* HfZrCS (P-6m2, hexagonal), N_C center, 1 in 8: SOGGA (remark: doubtful: it includes the strain energy of another functional's geometry) substitution energy E_sub -1.45 eV
* LaRhAgGa2 (Cmme), Au substituting for Ag, 1 in 6: SevenNet-l3i5 (machine-learned potential) substitution energy E_sub -0.77 eV
* HfSn3S7Se (R3m), Sb substituting for Sn, 1 in 12: DFT-PBEsol substitution energy E_sub 0.65 eV
* Cd2HgO3 (R-3m, rhombohedral), Bi_Cd center, 1 in 8: DFT-PBEsol substitution energy E_sub 0.20 eV
* FrKCl2 (R-3m, rhombohedral), Na_K center, 1 in 7: DFT-r2SCAN substitution energy E_sub 0.57 eV
* InAl3P3Sb (R3m, rhombohedral), Mg_Al center (next to 4 P), 1 in 12: DFT-HSE06 (remark: doubtful: it includes the strain energy of another functional's geometry) substitution energy E_sub 0.44 eV
* U3Fe2NiAl3 (P-62m, hexagonal), Cd_Al center, 1 in 9: DFT-r2SCAN (remark: doubtful: it includes the strain energy of another functional's geometry) substitution energy E_sub 1.48 eV
* rhombohedral barium bismuthate, K_Bi center (site 2 of 2), 1 in 8: optB86b-vdW (remark: doubtful: it includes the strain energy of another functional's geometry) substitution energy E_sub 1.26 eV
* MgLa2Cu4Si3 (P-4m2, tetragonal), Hg_Mg center, 1 in 4: r2SCAN+SOC (remark: doubtful: it includes the strain energy of another functional's geometry) substitution energy E_sub 0.11 eV
* Ir2Pt (Cmcm), Zn substituting for Pt, 1 in 12: MS1 (remark: doubtful: it includes the strain energy of another functional's geometry) substitution energy E_sub -0.42 eV
* Sc8Si3Te4Se (R-3m), W substituting for Sc (next to 3 Si and 3 Te), 1 in 16: r2SCAN+SOC (remark: doubtful: it includes the strain energy of another functional's geometry) substitution energy E_sub 3.77 eV
* SrLa2Sn2 (P4/mbm, tetragonal), In_Sn center, 1 in 12: MACE-MPA-0 (machine-learned potential) substitution energy E_sub 0.72 eV
* ScInMn2O6 (R3, rhombohedral), Ga_In center, 1 in 4: DFT-r2SCAN substitution energy E_sub -0.20 eV
* TlCuHfS3 (Cmcm), Bi substituting for Hf, 1 in 6: DFT-PBEsol substitution energy E_sub 4.66 eV
* Ti2GaC MAX phase (P63/mmc, hexagonal), Ru_Ti center, 1 in 16: DFT-r2SCAN substitution energy E_sub 1.64 eV
* γ-GeSe (P63mc), Au substituting for Ge (site 1 of 2), 1 in 16: MACE-MPA-0 (machine-learned potential) (remark: doubtful: it includes the strain energy of another functional's geometry) substitution energy E_sub 0.78 eV
* elpasolite K2LiAlH6, Sr_K center, 1 in 8: DFT (LDA) (remark: doubtful: it includes the strain energy of another functional's geometry) substitution energy E_sub 0.03 eV
* CaMg2MnSe4 (Fmmm, orthorhombic), As_Se center (next to 1 Ca, 4 Mg and 1 Mn), 1 in 16: r2SCAN+rVV10 substitution energy E_sub 2.25 eV
* YAgZrS4 (Imma, orthorhombic), Cl_S center (next to 1 Ag, 2 Y and 1 Zr), 1 in 16: r2SCAN+D3(BJ)-ATM substitution energy E_sub -0.29 eV
* Ag2CuAl (P4mm, tetragonal), Ga_Al center, 1 in 8: optPBE-vdW (remark: doubtful: it includes the strain energy of another functional's geometry) substitution energy E_sub 0.38 eV
* cadmium sulfide (Pmmn, orthorhombic), Se_S center (site 1 of 2), 1 in 12: r2SCAN+rVV10 substitution energy E_sub 0.28 eV
* Ca3La3Sn4 (Amm2, orthorhombic), Y_La center (site 1 of 2), 1 in 9: DFT-HSE06 substitution energy E_sub 0.34 eV
* boron monoselenide, Si_B center in a sheet, 1 in 32: r2SCAN+D3(BJ)-ATM (remark: doubtful: it includes the strain energy of another functional's geometry) substitution energy E_sub 2.45 eV
* TaMoSi (P-62m, hexagonal), As_Si center (6-fold site), 1 in 9: SevenNet-0 (machine-learned potential) substitution energy E_sub 0.41 eV
* YRhAl4Ge2 (R-3m, rhombohedral), Co_Rh center, 1 in 4: DFT-HSE06 substitution energy E_sub 2.19 eV
* Ga3Al3PAs5 (P1, triclinic), S_As center (site 2 of 5), 1 in 10: DFT-HSE06 (remark: doubtful) substitution energy E_sub 0.58 eV
* Zr3IrNi2Zn3 (P-62m), Co substituting for Ni, 1 in 6: DFT-r2SCAN substitution energy E_sub 0.47 eV
* SnGe2Si4 (P1, triclinic), As_Sn center (next to 1 Ge, 1 Si and 2 Sn), 1 in 4: mBEEF (remark: doubtful: it includes the strain energy of another functional's geometry) substitution energy E_sub -0.10 eV
* Zr5NbCN5 (P4/mmm), Sb substituting for Nb, 1 in 4: r2SCAN+SOC (remark: doubtful: it includes the strain energy of another functional's geometry) substitution energy E_sub 5.55 eV
* In2Ga3AlSb6 (P-4m2, tetragonal), Si_Sb center (site 1 of 3), 1 in 12: BEEF-vdW substitution energy E_sub 1.00 eV
* Ta3Mo5 (P4/mmm, tetragonal), W_Mo center (next to 2 Mo and 6 Ta), 1 in 20: PET-OMat-S (machine-learned potential) substitution energy E_sub 0.12 eV
* Rb2NaScBr6 (I4/m, tetragonal), I_Br center (2-fold site), 1 in 30: r2SCAN+rVV10 substitution energy E_sub 0.65 eV